At the DFT-PBEsol level, AuNiPdSn (11-20) (#156) (thickness t = 8.0 Å) shows a work function of 4.7 eV. According to rSCAN, the (100) surface of PtGe2 (platinum digermanide) (#58) (thickness t = 14.4 Å) has a work function of 4.9 eV. At the DFT-PBEsol level, Li3AlGa2O6 (100) (#12) (thickness t = 4.2 Å) shows a work function of 5.0 eV. At the DFT-PBEsol level, the (010) surface of Si2C (disilicon carbide) (#20) (thickness t = 7.3 Å) (remark: doubtful: the cells may differ in a second way, such as a distortion that only some of them made, so their differences needn't come from the stated change) shows a work function of 4.5 eV. According to WC, Fe5Co4Ni (110) (#123) (thickness t = 7.9 Å) has a work function of 4.7 eV. Experiment gives Co (fcc, Fm-3m) a work function of 5 eV. According to DFT-PBE, fcc cobalt (110) (thickness t = 12.4 Å) has a work function of 4.4 eV. As measured, RuO2 (P42/mnm) has a work function of 4.9 eV. At the vdW-DF-C09 level, rutile-type ruthenium dioxide (001) (thickness t = 6.2 Å) shows a work function of 4.4 eV. At the DFT-PBEsol level, VBGe2 (11-20) (#156) (thickness t = 3.6 Å) shows a work function of 5.0 eV. According to DFT-PBE, PtPdAuIn (110) (#25) (thickness t = 9.5 Å) has a work function of 4.8 eV. As measured, CuO (C2/c) has a work function of 5.34 eV (photoemission). According to DFT-PBE, the (101) surface of CuO (cupric oxide) (#131) (thickness t = 10.0 Å) has a work function of 5.4 eV. According to DFT-PBE, C16 Zr2Ni (101) (#140) (thickness t = 10.2 Å) has a work function of 3.5 eV. According to DFT-PBEsol, B27 titanium monosilicide (100) (thickness t = 12.9 Å) has a work function of 3.0 eV. At the DFT-PBE level, the (11-20) surface of RuRh (R-3m) (8.1 Å film) shows a work function of 4.4 eV. According to DFT-PBEsol, a (100)-oriented film of Co4Pd3 (~10 Å thick ({211} of the parent cubic lattice), outermost Pd replaced by Ir) has a work function of 5.3 eV. According to DFT-PBE, HfTiSi2 (010) (#11) (thickness t = 5.5 Å) has a work function of 3.7 eV. At the DFT-PBEsol level, the (100) surface of TiIrO4 (Cmmm) (12.8 Å film) shows a work function of 5.9 eV.